DFT results

DFT (r2SCAN) gives a Ga atom (bonded to 5 O; 2.34 Å from the defect) at an O vacancy holding two H (charge +2; as one H on metal and a hydroxyl; the missing O was bonded to 2 In, 1 Ga and 1 Zn; nearest metals In at 2.0 Å, Zn at 2.1 Å, Ga at 2.3 Å, In at 2.8 Å and Zn at 3.2 Å) in amorphous InGaZnO4 (remark: such values missed their lab check; a learned potential made the glass) a C_Q (e²qQ/h) of ⁷¹Ga of -12.0 MHz and a ηQ of 0.58.